Calculated properties

Compound  Symmetry  System  Functional  Remark  Defect formation energy [eV]
hexagonal NbWTe4  P-6m2  neutral W-on-Te antisite defect (next to 3 Nb), 24-atom cell, from the pure elements  MACE-MPA-0 (machine-learned potential)  doubtful: it includes the strain energy of another functional's geometry  4.97
trigonal ScGaN<sub>2</sub>  P3m1, No. 156  neutral Li interstitial, 36-atom simulation cell, with respect to the elemental phases  SevenNet-0 (machine-learned potential)  -  -0.02
tetragonal MgZn<sub>2</sub>As<sub>2</sub>P<sub>4</sub>  P-42m, No. 111  neutral antisite As on the Mg sublattice, 36-atom simulation cell, with respect to the elemental phases  PBEsol  doubtful: it includes the strain energy of another functional's geometry  1.68
cubic La<sub>3</sub>Pt<sub>3</sub>Bi<sub>4</sub>  I-43d, No. 220  neutral vacancy on the La sublattice, 40-atom simulation cell, with respect to the elemental phases  PBEsol  -  4.57
Ta3Ag  Pm-3n  neutral Ta-on-Ag antisite, 32-atom cell, Ag-rich  PET-MAD-S 1.6 (machine-learned potential)  -  -1.51
CdCl2  R-3m  neutral Cl interstitial, 48-atom cell, Cd-rich  MACE-MPA-0+D3(BJ) (machine-learned potential)  -  2.93
InAlN2  Pmn21  neutral In interstitial, 32-atom cell, from the pure elements  PET-OMat-S (machine-learned potential)  -  7.04
In5GaP6  P-4m2  neutral P vacancy (site 1 of 3), 24-atom cell, from the pure elements  PBEsol  -  2.62
monoclinic Cd<sub>5</sub>Se<sub>2</sub>Te<sub>3</sub>  Cm, No. 8  neutral vacancy on the Te sublattice (site 2 of 3), 30-atom simulation cell, with respect to the elemental phases  RPBE  doubtful: it includes the strain energy of another functional's geometry  2.08
HfAl3  C2/m  neutral Al vacancy (site 2 of 3), 32-atom cell, Hf-rich  PET-OMAD-S (machine-learned potential)  -  1.04
Ti3TaAl8  Imm2  neutral Ti vacancy (site 2 of 3), 24-atom cell, from the pure elements  MS2  doubtful: it includes the strain energy of another functional's geometry  2.15
TiTa2NbC4  R3m  neutral Nb vacancy, 32-atom cell, from the pure elements  PBE  -  5.20
Nb4CN2  I-4m2  neutral N vacancy (site 1 of 2), 35-atom cell, from the pure elements  PBEsol  -  2.44
trigonal CdHgZnS<sub>3</sub>  P3m1, No. 156  neutral antisite Hg on the Zn sublattice, 24-atom supercell, +2% in-plane biaxial strain, (0001)-oriented in the ordered crystal's frame, pure-element reservoirs  WC  doubtful: it includes the strain energy of another functional's geometry  0.71
AlGaN2  P3m1  neutral Al-on-Ga antisite (site 2 of 2), 32-atom cell, from the pure elements  MS2  doubtful: it includes the strain energy of another functional's geometry  -2.19
monoclinic Ge<sub>2</sub>N<sub>2</sub>O  Cm, No. 8  neutral vacancy on the Ge sublattice, 30-atom simulation cell, with respect to the elemental phases  PBEsol  -  10.26